Simulation summary

r2SCAN gives CrPd14Bi in P4/mmm a magnetisation of 0.14 T and a spin polarisation at Fermi level of 28 %. HSE06 gives ordered Ba₁.₅Sr₀.₅Sb in #71 a calculated band gap of 0.00 eV. r²SCAN+rVV10 shifted to the HSE06 gap predicts that C₁₀H₁₄CuN₄O₁₂ in #2 has a refractive index at long wavelengths of 1.64, an electronic permittivity of 2.70, a refractive index at 589 nm of 1.66, a birefringence at long wavelengths of 0.345, a birefringence at 589 nm of 0.365 and a Abbe number of 45. r2SCAN gives Y4SeS3 in P63/mmc an energy of formation of -2.21 eV/atom. r2SCAN predicts that Ca7In10 in R-3m has a resistivity times mean free path along worst axis of 35.8 ×10⁻¹⁶ Ω m². r²SCAN+rVV10 predicts that NdYb₃S₆ in #11 has a volume of 22.7 Å³/atom. r2SCAN gives ScHfGa₂ in #123 a colour CIELAB (L*) of 76, a colour CIELAB (a*) of -1, a colour CIELAB (b*) of 2 and a colour CIELAB (C*) of 2. r2SCAN predicts that tetragonal SrHfO₃ in #140 has a mean Bader basin volume (Sr) of 16.5 Å³, a mean Bader basin volume (Hf) of 9.7 Å³ and a mean Bader basin volume (O) of 14.0 Å³.